{"formula": "monoclinic Pb3SeSTe", "sg": "C2/c, #15", "xc": "PBEsol", "enthalpy of mixing ΔH_mix from the Immm end members Pb3S2Te and Pb3Se2Te [meV atom⁻¹]": 2.189}